First-principles data

With r2SCAN+D3(BJ)-ATM, we obtain for YRu (R-3m) a V/N of 20.1 Å3/atom.